First-principles data

Formula & Symmetry & Case & Functional & Remark & Result & experiment \\
\hline
Sn$_{2}$S$_{3}$Se & - & two-dimensional crystal & r²SCAN+rVV10 & - & hole mass (harmonic mean over directions) 0.476 m_e & - \\
Mo2SSeTe2 & Cm & +4.5% shear strain between [100] and [010] & rVV10 & - & hole mass (harmonic mean over directions) 1.437 m_e; energy relative to the unstrained cell 2.406 meV/atom; shear stress 0.703 GPa & - \\
NbW2Ta & P2/m & -2.4% biaxial strain in the (001) plane & r²SCAN & - & longest distance from W to its first shell of neighbours 2.893 Å; strain normal to the (001) plane 3.408 % & - \\
ilmenite-type ZnTiO$_{3}$ & R$\bar{3}$ & - & LDA & - & volume 9.9 Å³ per atom & - \\
Sr$_{3}$GeTe & P3m1 & - & MACE-MPA-0 (machine-learned potential) & - & elastic constant C44 16.23 GPa; Poisson's ratio (Hill average) 0.318; longitudinal speed of sound in a polycrystal 3.234 km/s; transverse speed of sound in a polycrystal 1.670 km/s; elastic Debye temperature 166.5 K & - \\
In3Al3P5As & P3m1 & - & GFN1-xTB (tight binding) & - & elastic constant C44 20.67 GPa & - \\
GaInN$_{2}$ & P4/mmm & - & PET-MAD-S 1.6 (machine-learned potential) & - & volume 11.1 Å³ per atom & - \\
SrCoCrF$_{7}$ & C2 & - & PBE+U & - & energy of formation -3.18 eV per atom & - \\
CaMnP2O7 & P-1 & - & r²SCAN & - & largest spin moment on one atom 4.610 μB & - \\
TaNbRu$_{2}$Co$_{2}$ & Imm2 & - & GGA-PBEsol & - & volume 13.7 Å³ per atom & - \\
BaSrZr$_{2}$O$_{6}$ & Fm$\bar{3}$m & external pressure of 4 GPa & GGA-PBEsol & - & mean electron mass 0.48 electron masses & - \\
wurtzite GaN & - & biaxially strained by +1.5% in the (0001) plane & GW (G₀W₀@PBE) & - & calculated smallest direct gap 2.887 eV & unstrained GaN (wurtzite, P63mc): band gap = 3.44 eV (300 K) \\
rock-salt RbH & Fm-3m & +1.5% biaxial strain in the (001) plane & GGA-PBEsol & - & density 2.712 g/cm³; mean distance to the nearest neighbour 2.942 Å; shortest distance from H to its first shell of neighbours 2.942 Å; longest distance from H to its first shell of neighbours 3.000 Å; strain normal to the (001) plane -0.463 % & unstrained RbH (cubic, Fm-3m): density = 2.6 g/cm³ (298 K) \\
PdCo2B & Pnma & on the lattice of FeCo2B & GGA-PBEsol & - & density of states within about 0.4 eV of the Fermi level 0.955 states/eV per atom; spin polarisation near the Fermi level -49.30 %; largest spin moment on one atom 1.019 μB & - \\
FePtPd$_{3}$Ni$_{3}$ & P$\bar{4}$m2 & shear strain of +1.5% between the [001] and [100] directions & GGA-PBE & - & calculated band gap 0.00 eV & - \\
ScIn$_{2}$GaO$_{6}$ & R3 & uniaxial strain ε = -1% along [1$\bar{1}$00] & GGA-PBE & doubtful & hole mass (harmonic mean over directions) 1.927 m_e & - \\